{"formula": "Rb2SeCl6", "sg": "Fm-3m", "xc": "HSE06", "calculated largest energy gap near the Fermi level [eV]": 3.224, "calculated gap between the highest occupied and lowest unoccupied levels [eV]": 3.224}
{"formula": "Sr3AlO (strontium aluminum oxide)", "sg": "Pm-3m", "case": "neutral O vacancy, relative to the pure elements, supercell of 40 atoms", "xc": "r2SCAN", "remark": "doubtful", "defect formation energy [eV]": 6.60}